Calculated properties

KPrS$_{2}$ (R-3m, No. 166) by r2SCAN+rVV10 -> root-mean-square displacement of potassium along the c axis at 298 K 0.112 Å, rms displacement of K perpendicular to c at 298 K 0.128 Å, root-mean-square displacement of praseodymium along the c axis at 298 K 0.102 Å, rms displacement of Pr perpendicular to c at 298 K 0.082 Å, root-mean-square displacement of sulfur along the c axis at 298 K 0.099 Å, rms displacement of S perpendicular to c at 298 K 0.094 Å
IrSi3As2 (P1) by DFT (r2SCAN) -> RMS atomic displacement (Ir, a axis, 298 K) 0.058 Å, r.m.s. amplitude of vibration of iridium parallel to the b axis at 298 K 0.059 Å, root-mean-square displacement of iridium along the c axis at 298 K 0.059 Å, RMS atomic displacement (Si, a axis, 298 K) 0.068 Å, r.m.s. amplitude of vibration of silicon parallel to the b axis at 298 K 0.069 Å, root-mean-square displacement of silicon along the c axis at 298 K 0.073 Å
ZnScAlO$_{4}$ (Imma, No. 74) by DFT (r2SCAN) -> RMS atomic displacement (Zn, a axis, 298 K) 0.067 Å, r.m.s. amplitude of vibration of zinc parallel to the b axis at 298 K 0.079 Å, root-mean-square displacement of zinc along the c axis at 298 K 0.070 Å, RMS atomic displacement (Sc, a axis, 298 K) 0.069 Å, r.m.s. amplitude of vibration of scandium parallel to the b axis at 298 K 0.058 Å, root-mean-square displacement of scandium along the c axis at 298 K 0.067 Å
V$_{3}$GaN (Cmcm, No. 63) by DFT (r2SCAN) -> RMS atomic displacement (N, a axis, 298 K) 0.063 Å, r.m.s. amplitude of vibration of nitrogen parallel to the b axis at 298 K 0.068 Å, root-mean-square displacement of nitrogen along the c axis at 298 K 0.066 Å
YSbSe3 (P21/m) by r2SCAN+rVV10 -> RMS atomic displacement (Se, a axis, 298 K) 0.107 Å, r.m.s. amplitude of vibration of selenium parallel to the b axis at 298 K 0.100 Å, root-mean-square displacement of selenium along the c axis at 298 K 0.115 Å
alpha-cadmium diphosphide by DFT (r2SCAN) -> RMS atomic displacement (Cd, a axis, 298 K) 0.106 Å, r.m.s. amplitude of vibration of cadmium parallel to the b axis at 298 K 0.110 Å, root-mean-square displacement of cadmium along the c axis at 298 K 0.114 Å, RMS atomic displacement (P, a axis, 298 K) 0.095 Å, r.m.s. amplitude of vibration of phosphorus parallel to the b axis at 298 K 0.093 Å, root-mean-square displacement of phosphorus along the c axis at 298 K 0.093 Å
Fe2SeS (P4mm) by r2SCAN+rVV10 -> root-mean-square displacement of iron along the c axis at 298 K 0.130 Å, rms displacement of Fe perpendicular to c at 298 K 0.099 Å, root-mean-square displacement of selenium along the c axis at 298 K 0.108 Å, rms displacement of Se perpendicular to c at 298 K 0.113 Å, root-mean-square displacement of sulfur along the c axis at 298 K 0.109 Å, rms displacement of S perpendicular to c at 298 K 0.111 Å
Cs2P2S6 (Immm) by r2SCAN+rVV10 -> RMS atomic displacement (Cs, a axis, 298 K) 0.157 Å, r.m.s. amplitude of vibration of cesium parallel to the b axis at 298 K 0.166 Å, root-mean-square displacement of cesium along the c axis at 298 K 0.173 Å, RMS atomic displacement (P, a axis, 298 K) 0.137 Å, r.m.s. amplitude of vibration of phosphorus parallel to the b axis at 298 K 0.167 Å, root-mean-square displacement of phosphorus along the c axis at 298 K 0.139 Å
La3(BO3)S3 (P-1) by DFT (r2SCAN) -> RMS atomic displacement (O, a axis, 298 K) 0.097 Å, r.m.s. amplitude of vibration of oxygen parallel to the b axis at 298 K 0.108 Å, root-mean-square displacement of oxygen along the c axis at 298 K 0.098 Å, RMS atomic displacement (S, a axis, 298 K) 0.092 Å, r.m.s. amplitude of vibration of sulfur parallel to the b axis at 298 K 0.089 Å, root-mean-square displacement of sulfur along the c axis at 298 K 0.088 Å
Y4TiSi2O9F6 (Cmcm) by DFT (r2SCAN) -> RMS atomic displacement (Si, a axis, 298 K) 0.060 Å, r.m.s. amplitude of vibration of silicon parallel to the b axis at 298 K 0.058 Å, root-mean-square displacement of silicon along the c axis at 298 K 0.067 Å, RMS atomic displacement (O, a axis, 298 K) 0.076 Å, r.m.s. amplitude of vibration of oxygen parallel to the b axis at 298 K 0.074 Å, root-mean-square displacement of oxygen along the c axis at 298 K 0.084 Å
In2CrF6 (P-1) by r2SCAN+U -> RMS atomic displacement (F, a axis, 298 K) 0.144 Å, r.m.s. amplitude of vibration of fluorine parallel to the b axis at 298 K 0.141 Å, root-mean-square displacement of fluorine along the c axis at 298 K 0.135 Å
Ba$_{2}$YWO$_{6}$ (P4$_{2}$/m, No. 84) by r2SCAN+U -> root-mean-square displacement of oxygen along the c axis at 298 K 0.103 Å, rms displacement of O perpendicular to c at 298 K 0.103 Å